DFT results

Calculations on AlPO4 [R3m] with hybrid DFT (HSE06) yield a calculated direct gap E_g^dir of 7.00 eV.
Calculations on a (111) slab of NaCaBi [P4/nmm] with DFT (r2SCAN) yield a γ_surf of 0.45 J/m^2.
With hybrid DFT (HSE06), we obtain for Li9Fe6V(PO4)8 [Pm] (remark: the magnetic order is undecided) a maximum on-site magnetic moment of 3.46 Bohr magnetons, a spontaneous magnetization of 0.04 T and a lowest energy among non-FM spin configurations, referenced to FM of -11 meV per magnetic atom.
Calculations on Na3Mg2Hf2O6N [C2/m] with DFT (r2SCAN) yield a modulus of elasticity in shear of 87.3 GPa and a Young's modulus of 212 GPa.